First-principles data

Br2Cl6Os in P21/c; r²SCAN+rVV10; effective mass of electrons in the layer plane 3.9 mₑ; electron DOS effective mass 5.8 mₑ; effective conduction band density of states (300 K) 3.5e+20 per cm³; ΔE to next CB (same spin) 0.03 eV; effective hole mass 1.4 mₑ; hole effective mass parallel to the layers 0.95 mₑ